Calculated properties

At the r²SCAN+rVV10 level, the (110) surface of Cr2TeO6 (space group P42/mnm) shows an electron affinity (semilocal DFT) of 4.80 eV and a VBM depth below vacuum (semi-local functional) of 6.53 eV.
At the r²SCAN level, orthorhombic C4HfTa3 (space group #65) shows a specific surface energy of the easiest face in its most favourable termination of 1.77 J m⁻² and a work function of the most stable termination of the lowest-energy surface of 3.19 eV.